Computed values

## near-interface N dangling bond back-bonded to two Si for Si$_{3}$N$_{4}$ on Si(001), 3.3 Å into the amorphous Si3N4 from interface 1, total charge 0, reaction: N• + H2 → N-H + H
r2SCAN+rVV10 + transition-state theory with a kT/h prefactor results
remark: one path at one site in one model; an end point may not be fully relaxed; more than one step, with one saddle converged; not checked against measurements
log10 of the zero-point-corrected reverse rate per second (at 125 °C): 9.9
log10 of the zero-point-corrected reverse rate per second (at 400 °C): 11.4

## α-GaN, Pb-for-Ga substitution, spin-polarized, total moment 1 μB at charge state 0 and 0 μB at charge state -1
HISS results
remark: this method missed its lab check
transition level above valence band (0/-1): 3.53 eV
transition level below conduction band (0/-1): 0.52 eV

## bare anatase TiO2(101), etch step SF6(g) → F (on 1 Ti) + SF5 (on 1 O) (SF6 breaking its S-F bond), 1.16 nm² cell
transition-state theory on rev-vdW-DF2//r2SCAN+rVV10 results
remark: not checked against measurements
log10 of the rate of crossing the barrier in s⁻¹ (from the gas at 1 Torr, per free site, 25 °C): -31.9
log10 of the rate of crossing the barrier in s⁻¹ (from the gas at 1 Torr, per free site, 250 °C): -17.0
log10 of the rate of crossing the barrier in s⁻¹ (from the gas at 1 Torr, per free site, 600 °C): -8.9
log10 of the rate constant of crossing the barrier in s⁻¹ (from the adsorbed state, 25 °C): -24.6
log10 of the rate constant of crossing the barrier in s⁻¹ (from the adsorbed state, 250 °C): -8.6

## amorphous SiO$_{2}$ with 4.1 OH/nm², inhibitor layer of hexafluoroacetylacetone (enol) (bound by Hhfac + OH* → C5HO2F6* + H2O), 1.45 nm² of surface per supercell
rev-vdW-DF2//r2SCAN+rVV10 results
remark: r2SCAN+rVV10 missed its lab check on layers' densities and losses; one patch of a glass that a learned potential made; the slab has a lower form; this layer may not form
reaction energy per added molecule (from 0 to 0.7 per nm²): 0.10 eV
reaction energy per added molecule (from 0.7 to 1.4 per nm²): 0.49 eV
reaction energy per added molecule (from 1.4 to 2.1 per nm²): 0.25 eV

## cubic BAs, W interstitial, each chemical potential set to the energy per atom of the pure element
rev-vdW-DF2 with HSE06 band edges results
remark: a lower state may be missing; not checked against measurements
formation energy with Fermi level in mid gap: 6.31 eV
most stable charge with Fermi level in mid gap: 0.00 e

## InGaZnO$_{4}$ in the amorphous state, O atom (bonded to 1 In and 2 Ga; 3.12 Å from the defect) at an O vacancy holding two H (charge +2; as one H on metal and a hydroxyl; the missing O was bonded to 3 In and 1 Ga; nearest metals In at 2.1 Å, In at 2.2 Å, Ga at 2.3 Å, In at 2.4 Å and Ga at 3.4 Å)
DFT-r2SCAN results
remark: such values missed their lab check; a learned potential made the glass
quadrupole coupling C_Q of ¹⁷O: 3.11 MHz
field-gradient asymmetry η: 0.64

## Si(100)-(2×1), with one H on each dimer atom, band of the antisymmetric C-H stretch of CH3 bonded to N (the higher in wavenumber of 2 such; 3 modes per cell) at the reacting site after the step Si-H* + HfCp(NMe2)3 → Si-Hf(C5H5)(NMe2)2* + HNMe2, 1.2 nm² cell
DFT-PBEsol results
remark: not checked against measurements; the product may have lower forms
infrared intensity (per cell, field normal to the surface): 3.5 km/mol

## dissociation of adsorbed CCN into adsorbed C2 and N on the Ni/Si-terminated NiSi(111) surface
harmonic transition-state theory on optB88-vdW//rev-vdW-DF2 results
remark: the same calculation in rev-vdW-DF2 missed its lab check on barriers
log10 of the forward rate constant in s⁻¹ (200 °C): -2.9
log10 of the forward rate constant in s⁻¹ (300 °C): 0.0
log10 of the forward rate constant in s⁻¹ (400 °C): 2.0
log10 of the backward rate constant in s⁻¹ (300 °C, per site at unit coverages): 1.7

## HfBr$_{4}$ adsorbed on a-Si$_{2}$N$_{2}$O (1.7 NH$_{2}$ nm⁻², 3.4 OH nm⁻², 3.4 NH nm⁻²), adsorbed as the whole molecule, 0.85 per square nanometre
r2SCAN+rVV10 results
remark: one small patch, and a learned potential made the glass; the surface is metastable, as it has a lower form
net Bader charge on the adsorbate: -0.08 e
vacuum level shift on adsorption: 1.18 eV

## hydroxylated α-Al$_{2}$O$_{3}$(0001) surface with 15.3 bridging OH groups per nm², B atom (in B2H5; bonded to 3 H and B, and to O of the surface) of the adsorbed product of the step O-H* + B2H6 → O-B2H5* + H2, surface concentration Γ = 0.73 nm⁻²
r2SCAN+rVV10 results
remark: the product may have lower forms
shortest bond length B-H: 1.20 Å
longest bond length B-H: 1.42 Å
bond length B-B: 1.80 Å
bond length B-O (to the surface): 1.35 Å
height above the adsorbate-free surface's top heavy atom: 1.4 Å

## a 6-atom Ir cluster on bare monoclinic HfO2(-111), lowest flat-lying form
r2SCAN+rVV10 results
shortest Ir-Ir distance within the cluster: 2.33 Å
shortest distance to a surface O atom: 1.92 Å
net Bader charge on the cluster: -0.23 e
net Hirshfeld spin moment on the cluster: 1.9 μB
adhesion energy against the free cluster frozen in this shape (positive if bound): 8.84 eV

## two-atom system of uncharged He and Zr in free space, zero of energy at infinitely separated atoms, lowest electronic state obtained
scalar-relativistic Hartree-Fock results
remark: not checked against measurements
interaction energy (2.2 Å apart): 0.243 eV
interaction energy (2.4 Å apart): 0.181 eV

## Cu(111) (clean), band of the antisymmetric C-H stretch of CH2 bonded to C and S (mixed with the antisymmetric C-H stretch of CH3 bonded to C; one mode per cell) at the reacting site after the step EtSH → SEt* + H* (EtSH dissociates at a bond to H), computational cell 0.9 nm² in area
rev-vdW-DF2 results
remark: such values missed their lab check in r2SCAN+rVV10; the product may have lower forms
harmonic wavenumber: 2991 cm-1

## surface reaction CHCCHCO_ads → CHCCH_ads + CO_ads over Rh(111)
optB88-vdW//rev-vdW-DF2 results
remark: the same calculation in rev-vdW-DF2 missed its lab check
activation barrier from the adsorbed reactant: 0.70 eV
energy of the transition state relative to the gas-phase reactant: -3.20 eV

## the reaction SiI* → I* + Si* on Si-terminated CoSi2(111)
optB88-vdW//rev-vdW-DF2 results
remark: the same calculation in rev-vdW-DF2 missed its lab check
activation barrier from the adsorbed reactant: 0.34 eV

## amorphous In-Ga-Zn oxide (In:Ga:Zn = 3:1:1), O atom (neighbours Zn at 1.98 Å (which has 5 O), Zn at 2.12 Å (4 O), In at 2.14 Å (6 O), In at 2.23 Å (5 O); 3.48 Å from the defect) at an O vacancy holding one H (charge +1; as H on metal; the missing O was bonded to 2 In and 1 Zn; nearest metals In at 1.8 Å, Zn at 1.9 Å, In at 2.1 Å, In at 3.3 Å and Zn at 3.4 Å)
LAK ΔSCF on r2SCAN geometries results
remark: not checked against measurements; a learned potential made the glass; includes a lasting rearrangement of the glass; without the cell's charged background, about 0.2 eV higher per unit of positive charge
core-level O 1s binding-energy shift (relative to its element's mean in the defect-free film): -0.01 eV